Simulation summary

BrF₅ (Cmc2₁, #36)
functional: r²SCAN+rVV10
energy of formation: -1.0 eV/atom

NaNbO₂ (P6₃/mmc, #194), ion: Na, by: vacancy
functional: the learned potential PET-MAD (on structures that the potential relaxed and DFT didn't)
migration barrier for Na by vacancies, by a learned potential: 0.92 eV

Sc₆Rh₈Pt₈Si₇ (Fm-3m, #225)
functional: the learned potential PET-MAD, at its own relaxed structure and not DFT's
volume in a learned potential, at its own relaxed structure: 15.18 Å³ per atom
formation energy in a learned potential, at its own relaxed structures: -1.091 eV per atom
energy above rivals in a learned potential, at its own relaxed structures: 45 meV per atom

FrTaCl₆ (F-43m, #216)
functional: HSEsol
net moment: 0.0 μB/atom